We ran PBEsol on boron arsenide (#216) (uniaxial tension along [100] superimposed on a constant hydrostatic pressure of 8 GPa, other stress components relaxed, stress and strain relative to the hydrostatic state) and found that its true tensile stress σ at ε = 30% is 59.7 GPa, its true tensile stress σ at ε = 32.5% is 59.1 GPa and its true tensile stress σ at ε = 35% is 57.3 GPa. We ran RPBE on silicon carbide (#216) (uniaxial strain ⊥ (110), zero transverse strain) and found that its true tensile stress σ at ε = 1.2% is 5.61 GPa, its true tensile stress σ at ε = 3% is 13.3 GPa, its true tensile stress σ at ε = 6% is 24.2 GPa, its true tensile stress σ at ε = 9% is 33.0 GPa, its true tensile stress σ at ε = 12% is 39.8 GPa and its true tensile stress σ at ε = 15% is 44.8 GPa. We ran r2SCAN on vanadium (#229) (tensile axis ∥ [111], all other σ_ij = 0) and found that its true tensile stress σ at ε = 7.5% is 3.75 GPa, its true tensile stress σ at ε = 10% is 5.62 GPa, its true tensile stress σ at ε = 12.5% is 9.01 GPa, its true tensile stress σ at ε = 15% is 12.7 GPa, its true tensile stress σ at ε = 17.5% is 16.3 GPa and its true tensile stress σ at ε = 20% is 19.8 GPa. When Si (P63/mmc) (hexagonal-diamond structure, in tension along [10-10], other stresses relaxed) is calculated with PBEsol, the true tensile stress σ at ε = 15% is 17.8 GPa, the true tensile stress σ at ε = 17.5% is 18.4 GPa, the true tensile stress σ at ε = 20% is 18.5 GPa and the true tensile stress σ at ε = 22.5% is 18.3 GPa.